DFT results

With B2GP-PLYP-D3(BJ)//ωB97X-D3(BJ), we obtain for the gas-phase ion-pair formation e⁻ + Hf(NH2)3(NMe2) → Hf(NH2)3⁺ + NMe2⁻ + e⁻ (remark: not checked against measurements) a thermochemical threshold energy at 0 K of 9.46 eV.
Calculations on the gas-phase ion-pair formation e⁻ + SbCl2I → SbClI⁺ + Cl⁻ + e⁻ with r2SCAN-D4//ωB97X-D3(BJ) (remark: not checked against measurements) yield a thermochemical threshold energy at 0 K of 7.75 eV.
Calculations on the gas-phase DEA reaction MoBr4 + e⁻ → MoBr3⁻ + Br with r2SCAN-D4//ωB97X-D3(BJ) (remark: not checked against measurements) yield a thermochemical threshold energy at 0 K of 0.59 eV.
Calculations on the gas-phase dissociative ionization e⁻ + Co(SiH3)(CO)3 → Co(CO)3⁺ + SiH3 + 2 e⁻ with PBE0-D3(BJ)//ωB97X-D3(BJ) (remark: not checked against measurements; the double hybrid and the other functionals disagree) yield a thermochemical threshold energy at 0 K of 9.17 eV.
With r2SCAN-D4//ωB97X-D3(BJ), we obtain for the gas-phase DEA reaction MoCl3Br2 + e⁻ → MoCl2Br2⁻ + Cl (remark: not checked against measurements) a thermochemical threshold energy at 0 K of -0.55 eV.
Calculations on the gas-phase dissociative ionization e⁻ + Ga(CH2Ph)Cl2 → Ga(CH2Ph)Cl + Cl⁺ + 2 e⁻ with PBE0-D3(BJ)//ωB97X-D3(BJ) (remark: not checked against measurements) yield a thermochemical threshold energy at 0 K of 17.18 eV.
Calculations on the gas-phase dissociative ionization e⁻ + NiMe2 → NiMe + CH3⁺ + 2 e⁻ with B2GP-PLYP-D3(BJ)//ωB97X-D3(BJ) (remark: not checked against measurements; a ground state's spin is unsure; spin-contaminated) yield a thermochemical threshold energy at 0 K of 11.89 eV.
Calculations on neutral loss of CO on electron ionization of gaseous IrF(CO)2 (products: IrF(CO)⁺ + CO + 2 e⁻) with B2GP-PLYP-D3(BJ)//ωB97X-D3(BJ) (remark: not checked against measurements; includes a large, rough spin-orbit shift) yield a thermochemical threshold energy at 0 K of 12.61 eV.
With r2SCAN-D4//ωB97X-D3(BJ), we obtain for the gas-phase dissociative ionization e⁻ + SnF3Cl → SnF3⁺ + Cl + 2 e⁻ (remark: not checked against measurements) a thermochemical threshold energy at 0 K of 13.69 eV.
Calculations on the gas-phase dissociative electron attachment e⁻ + Mo(NtBu)Cl2 → Mo(NtBu)Cl⁻ + Cl with ωB97M-V//ωB97X-D3(BJ) (remark: not checked against measurements) yield a thermochemical threshold energy at 0 K of 2.86 eV.
Calculations on the gas-phase dissociative electron attachment e⁻ + MgCl(OtBu) → MgCl + OtBu⁻ with r2SCAN-D4//ωB97X-D3(BJ) (remark: not checked against measurements) yield a thermochemical threshold energy at 0 K of 2.16 eV.
With ωB97M-V//ωB97X-D3(BJ), we obtain for the gas-phase ion-pair formation e⁻ + GeHEt2 → GeHEt⁻ + C2H5⁺ + e⁻ (remark: not checked against measurements) a thermochemical threshold energy at 0 K of 9.14 eV.
Calculations on the gas-phase electron-impact dissociative ionization TeI2 + e⁻ → I⁺ + TeI + 2e⁻ with r2SCAN-D4//ωB97X-D3(BJ) (remark: not checked against measurements) yield a thermochemical threshold energy at 0 K of 11.89 eV.
With PBE0-D3(BJ)//ωB97X-D3(BJ), we obtain for the gas-phase DEA reaction IrF3(OH) + e⁻ → IrF2(OH)⁻ + F (remark: not checked against measurements) a thermochemical threshold energy at 0 K of 1.32 eV.
Calculations on dissociative electron attachment to gas-phase Te(CF3) giving CF3⁻ and Te with B2GP-PLYP-D3(BJ)//ωB97X-D3(BJ) (remark: not checked against measurements) yield a thermochemical threshold energy at 0 K of 0.41 eV.
With B2GP-PLYP-D3(BJ)//ωB97X-D3(BJ), we obtain for the gas-phase ion-pair formation e⁻ + SiHMe2 → SiHMe⁺ + CH3⁻ + e⁻ (remark: not checked against measurements) a thermochemical threshold energy at 0 K of 10.98 eV.